Formula & Space group & System & Theory & Remark & Isotropic hyperfine coupling constant of ¹⁷⁷Hf [MHz] & ¹⁷⁷Hf anisotropic hyperfine parameter b (A∥ = a + 2b) [MHz] \\
\hline
monoclinic hafnium dioxide & - & W–La complex (W_Hf–La_Hf), charge +2, spin 1/2, about C1 symmetry, nucleus: Hf with 7 O at 2.01 to 2.56 Å, 2.56 Å from the atom with the most spin & DD-PBE0 on HSE06 geometries & the isotropic part lacks core polarization & -19.5 & -0.86 \\
HfZrO4 & Pc & Sc on Hf's site next to Ti on Hf's site, polar orthorhombic phase, Hf and Zr in alternate (001) planes, charge 0, spin 1/2, about C1 symmetry, nucleus: Hf with 7 O at 2.02 to 2.41 Å, 4.68 Å from the atom with the most spin & PBEsol on HSE06 geometries & hardly checked against measurements for such a metal; a lower, rearranged state exists; the isotropic part lacks core polarization & -0.71 & 1.02 \\
hafnium orthosilicate & I41/amd, tetragonal & Si–B complex (Si_Hf–B_Si), charge -2, spin 1/2, about Cs symmetry, nucleus: Hf with 8 O at 2.10 to 2.32 Å, 3.34 Å from the atom with the most spin, mean of 2 alike & HSE06 & the isotropic part lacks core polarization & -2.16 & -0.08 \\
α-aluminium oxide & R-3c, rhombohedral & Mg–Hf complex (Mg_Al–Hf_Al), charge +1, spin 1/2, about C1 symmetry, nucleus: Hf with 6 O at 1.97 to 2.14 Å, part of the defect, 4.34 Å from the atom with the most spin & DD-PBE0 on HSE06 geometries & the isotropic part lacks core polarization & 0.15 & 0.20 \\
low quartz (silicon dioxide) & - & Zr–Hf complex (Zr_Si–Hf_Si), charge +1, spin 1/2, about C1 symmetry, nucleus: Hf with 4 O at 1.90 to 2.08 Å, part of the defect, 2.08 Å from the atom with the most spin & PBEsol on HSE06 geometries & the isotropic part lacks core polarization & -21.4 & 4.44 \\
β-gallia & C2/m, monoclinic & Hf–Fe complex (Hf_Ga–Fe_Ga), charge +1, spin 5/2, on the Ga site with 6 O at a mean 2.00 Å and the Ga site with 6 O at a mean 2.00 Å, about C1 symmetry, nucleus: Hf with 6 O at 2.01 to 2.15 Å, part of the defect, 3.13 Å from the atom with the most spin & DD-PBE0 on HSE06 geometries & hardly checked against measurements for such a metal; the isotropic part lacks core polarization & 1.43 & 0.11 \\